Calculated properties

compound & system & theory & remark & result \\
\hline
gaseous SiHMe2Cl & name: chlorodimethylsilane & G0W0@ωB97X-D3(BJ)//ωB97X-D3(BJ) & not checked against measurements & binding energy of occupied level 8, counted from the highest, with levels of like energy grouped 22.7 eV; binding energy of occupied level 9, counted from the highest, with levels of like energy grouped 23.2 eV; binding energy of occupied level 10, counted from the highest, with levels of like energy grouped 25.0 eV \\
gaseous InBr3(C2H4) & name: tribromo(ethylene)indium & G0W0@ωB97X-D3(BJ)//ωB97X-D3(BJ) & not checked against measurements & binding energy of occupied level 8, counted from the highest, with levels of like energy grouped 17.8 eV; binding energy of occupied level 9, counted from the highest, with levels of like energy grouped 21.0 eV; binding energy of occupied level 10, counted from the highest, with levels of like energy grouped 23.4 eV; binding energy of occupied level 11, counted from the highest, with levels of like energy grouped 23.9 eV; binding energy of occupied level 12, counted from the highest, with levels of like energy grouped 25.6 eV; binding energy of occupied level 13, counted from the highest, with levels of like energy grouped 25.7 eV \\
gaseous PbOF2 & name: difluorooxolead & G0W0@ωB97X-D3(BJ)//ωB97X-D3(BJ) & not checked against measurements & binding energy of occupied level 8, counted from the highest, with levels of like energy grouped 35.8 eV \\
gaseous ZnEtF & name: ethylfluorozinc & G0W0@ωB97X-D3(BJ)//ωB97X-D3(BJ) & not checked against measurements & binding energy of occupied level 8, counted from the highest, with levels of like energy grouped 15.5 eV; binding energy of occupied level 9, counted from the highest, with levels of like energy grouped 17.7 eV; binding energy of occupied level 10, counted from the highest, with levels of like energy grouped 17.7 eV; binding energy of occupied level 11, counted from the highest, with levels of like energy grouped 20.6 eV; binding energy of occupied level 12, counted from the highest, with levels of like energy grouped 24.3 eV; binding energy of occupied level 13, counted from the highest, with levels of like energy grouped 34.3 eV \\
gaseous GaCl2(OtBu) & name: (tert-butoxo)dichlorogallium & G0W0@ωB97X-D3(BJ)//ωB97X-D3(BJ) & not checked against measurements & binding energy of occupied level 8, counted from the highest, with levels of like energy grouped 13.7 eV; binding energy of occupied level 9, counted from the highest, with levels of like energy grouped 14.4 eV; binding energy of occupied level 10, counted from the highest, with levels of like energy grouped 15.2 eV; binding energy of occupied level 11, counted from the highest, with levels of like energy grouped 15.8 eV; binding energy of occupied level 12, counted from the highest, with levels of like energy grouped 16.5 eV; binding energy of occupied level 13, counted from the highest, with levels of like energy grouped 18.9 eV \\